When single Ga atom on unsupported single-vacancy (SV) graphene, one C removed and the 3 vacancy-edge atoms exchanged for N is calculated with rev-vdW-DF2 on r2SCAN+rVV10 geometries (remark: the same calculation in r2SCAN+rVV10 missed its lab check), the E_ads at the most favorable site, referenced to the isolated atom, positive for binding is 4.28 eV, the relative energy of the permeation transition state (reference: isolated atom) is -0.92 eV, the energy at the most stable site relative to an adatom on the pristine sheet is -3.27 eV and the transition-state energy of through-layer migration, adatom on the pristine layer as reference is 0.09 eV. We ran HSE06 on r2SCAN geometries on an In atom (bonded to 6 O; to 5 O without the defect; 2.87 Å from the defect) at interstitial H (charge -1; as a hydroxyl; nearest metals Zn at 2.4 Å, In at 2.5 Å, Zn at 2.7 Å, Zn at 2.7 Å and In at 2.9 Å) in amorphous In-Ga-Zn oxide (In:Ga:Zn = 2:1:2) (remark: such values missed their lab check, which had only other elements; a learned potential made the glass; metals trap two of the electrons, and in HSE06 such forms are almost never as stable as charge +1; includes a lasting rearrangement of the glass; the sign means little, as η is near 1) and found that its indium-115 quadrupolar coupling C_Q is -252 MHz.